compound, space group, system, functional, result
monoclinic Ga4SeS3, Cm, -, r2SCAN+D3(BJ), calculated smallest direct gap 1.730 eV
tetragonal Rb2VBr5, I4mm, -, HSEsol, largest spin moment on one atom 1.990 μB
tetragonal BaSnCl4, P4/mmm, -, GW (G₀W₀@HSE06), calculated band gap 4.56 eV
MoWCo3, Cc, -, HISS, calculated band gap 0.00 eV
In3Al2P5, C2/m, +2.4% biaxial strain in the (001) plane, PET-OMat-S (machine-learned potential), "energy relative to the unstrained cell 9.852 meV/atom; mean in-plane stress, positive in tension 3.299 GPa"
orthorhombic NiRhCu3, Imm2, -, HSE06, density of states within about 0.2 eV of the Fermi level 0.538 states/eV per atom
monoclinic C4H4N8O2, P21/c, external pressure of 1.5 GPa, MGGAC, calculated smallest direct gap 2.691 eV
tetragonal CoPt3, I4/mmm, -, LDA, density of states within about 0.2 eV of the Fermi level 1.296 states/eV per atom; mean Fermi velocity 3.241 10⁵ m/s; spin polarisation near the Fermi level -16.80 %; shear modulus (Hill average) 107.7 GPa; Young's modulus (Hill average) 287.1 GPa; elastic constant C11 384.2 GPa